First-principles data

DFT-PBEsol predicts that Ti2CN [#36] (remark: doubtful) has an electron-phonon mass enhancement parameter λ of 1.174 and an electron mean free path (EMFP) at 300 K of 1.280 nm. DFT-r2SCAN gives V6PtMg [Pm-3] (remark: doubtful) an electron-phonon mass enhancement parameter λ of 0.969 and an electron mean free path (EMFP) at 300 K of 1.054 nm. DFT-r2SCAN gives Zr2NbMo5 intermetallic [#12] (in the unit cell of Ti2NbMo5) an electron-phonon mass enhancement parameter λ of 0.528 and an electron mean free path (EMFP) at 300 K of 8.220 nm. DFT-r2SCAN predicts that lanthanum hafnium carbide (LaHfC) [#59] (remark: doubtful) has an electron-phonon mass enhancement parameter λ of 0.579 and an electron mean free path (EMFP) at 300 K of 2.777 nm. DFT-r2SCAN predicts that Pd (palladium) has an electron-phonon mass enhancement parameter λ of 0.383 and an electron mean free path (EMFP) at 300 K of 7.753 nm. DFT-r2SCAN predicts that lanthanum copper silicide (La2CuSi3) [#187] (in the unit cell of La2AgSi3) (remark: doubtful) has an electron-phonon mass enhancement parameter λ of 0.515. DFT-PBEsol predicts that GeSi2C2Sn [P3m1] (+3.6% shear strain between [1-100] and [11-20]) (remark: doubtful: the k-mesh, or the interpolation on it, may be too coarse) has an electron-phonon mass enhancement parameter λ of 0.340. DFT-r2SCAN predicts that RuNi2Cu [P-6m2] (-0.75% uniaxial strain along [1-100]) has an electron-phonon mass enhancement parameter λ of 0.297 and an electron mean free path (EMFP) at 300 K of 7.501 nm.